## O-adsorbed Ir(100) (θ = 20.4 O/nm², initially adsorbate-free surface), removal of one surface atom as IrO3(g), 1.18 nm² supercell
rev-vdW-DF2//r²SCAN+rVV10 results
remark: not checked against measurements; a rebuilt layer, which a real surface needn't reach; an upper bound; r2SCAN+rVV10's magnetism here may be an artefact; this coverage is unstable against its neighbours, or a lower structure was missed
removal energy (at the easiest site found, with any ligands taken from the surface): 4.48 eV

## diamond(100)-(2×1), with one H on each dimer atom, after replacing 11.9 H per nm² by Cl, removal of one surface atom as CCl2(g), 1.01 nm² supercell
rev-vdW-DF2//r²SCAN+rVV10 results
remark: not checked against measurements; an upper bound
removal energy (at the easiest site found, with any ligands taken from the surface): 5.40 eV

## Si(100)-(2×1) slab fully Br-capped at the dimers, one Br per dimer atom, removal of one surface atom as SiBr(g), 1.18 nm² supercell
r²SCAN+rVV10 results
remark: not checked against measurements; an upper bound
removal energy (at the easiest site found, with any ligands taken from the surface): 6.19 eV

## tetragonal SrTiO3(001) (TiO2 termination), clean at the outset, carrying 14.9 adsorbed HCl per nm², removal of one surface atom as TiCl4(g), 1.21 nm² supercell
HSE06//r²SCAN+rVV10 results
remark: not checked against measurements; a rebuilt layer, which a real surface needn't reach; an upper bound
removal energy (at the easiest site found, with any ligands taken from the surface): 1.07 eV

## GaN (10-10) slab with every top Ga bonded to one OH and every top N to one H, plus 1.0 adsorbed HF per nm², removal of one surface atom as NH3(g), 0.99 nm² supercell
RPBE//r²SCAN+rVV10 results
remark: not checked against measurements; a rebuilt layer, which a real surface needn't reach; an upper bound
removal energy (at the easiest site found, with any ligands taken from the surface): 0.15 eV

## formerly bare c-TaN(100) after exchanging 1.3 N per nm² for O at 2 O per N, removal of one surface atom as NO(g), 0.77 nm² supercell
rev-vdW-DF2//r²SCAN+rVV10 results
remark: not checked against measurements; a rebuilt layer, which a real surface needn't reach; an upper bound; r2SCAN+rVV10's magnetism here may be an artefact; the starting surface has a lower form
removal energy (at the easiest site found, with any ligands taken from the surface): 8.56 eV

## MgO(100), initially unterminated, after 5.7 O/nm² were exchanged for 2 Br each, removal of one surface atom as MgBr2(g), 1.41 nm² supercell
rev-vdW-DF2//r²SCAN+rVV10 results
remark: not checked against measurements; a rebuilt layer, which a real surface needn't reach; an upper bound
removal energy (at the easiest site found, with any ligands taken from the surface): 2.47 eV

## GaAs(110) + 5.9 H/nm² (adsorbed on the bare surface), removal of one surface atom as AsH3(g), 1.35 nm² supercell
HSE06//r²SCAN+rVV10 results
remark: not checked against measurements; an upper bound
removal energy (at the easiest site found, with any ligands taken from the surface): 2.48 eV

## W(110) precovered with 0.5 ML O in threefold hollow sites (2×1), with 14.2 F/nm² then adsorbed, removal of one surface atom as WOF4(g), 1.13 nm² supercell
r²SCAN+rVV10 results
remark: not checked against measurements; a rebuilt layer, which a real surface needn't reach; an upper bound
removal energy (at the easiest site found, with any ligands taken from the surface): 1.74 eV

## initially bare Si0.5Ge0.5(100), with buckled dimers (p(2×2)), after adsorbing 9.8 Br per nm², removal of one surface atom as SiBr4(g), 1.23 nm² cell
HSE06//r²SCAN+rVV10 results
remark: not checked against measurements; a rebuilt layer, which a real surface needn't reach; an upper bound; one random arrangement of the alloy
removal energy (at the easiest site found, with any ligands taken from the surface): 0.86 eV

## O-adsorbed Ag(111) (θ = 13.9 O/nm², initially adsorbate-free surface), removal of one surface atom as AgO(g), 0.86 nm² supercell
rev-vdW-DF2//r²SCAN+rVV10 results
remark: not checked against measurements; a rebuilt layer, which a real surface needn't reach; an upper bound
removal energy (at the easiest site found, with any ligands taken from the surface): 4.48 eV

## rearranged bare C54-TiSi2(001) carrying 23.0 adsorbed F per nm², removal of one surface atom as Ti(g), 1.57 nm² supercell
RPBE//r²SCAN+rVV10 results
remark: not checked against measurements; a rebuilt layer, which a real surface needn't reach; an upper bound; r2SCAN+rVV10's magnetism here may be an artefact
removal energy (at the easiest site found, with any ligands taken from the surface): 6.24 eV